First-principles data

DFT (PBEsol) gives randomly placed Pt atoms on Ti sites in titanium disilicide (space group Fddd, orthorhombic) (defect-to-lattice-site ratio 11.9:100, corresponding to 36% of the titanium positions) (remark: many defects may have changed form on relaxing; a cell changed shape, which a film might not allow) a typical spacing from one platinum atom to the closest other platinum atom of 3.68 Å, a typical dNN(Pt→Ti) of 2.97 Å, a typical dNN(Pt→Si) of 2.44 Å, a typical spacing from one titanium atom to the closest other titanium atom of 3.16 Å, a typical dNN(Ti→Si) of 2.53 Å and a typical spacing from one silicon atom to the closest other silicon atom of 2.47 Å.